Simulation summary

According to rVV10, a free-standing 2D crystal of boron monoselenide (Fmm2, No. 42) (2L) has a conduction band minimum below the vacuum level of 3.27 eV.

According to LDA, a Cu$_{\mathrm{Ge}}$ center (4-fold site) in Sr$_2$Ir$_4$InGe$_3$ (C222, No. 21) (1 in every 9 substituted) has a near-Fermi-level density of states (DOS, window half-width ≈ 0.4 eV) of 0.403 states/eV per atom.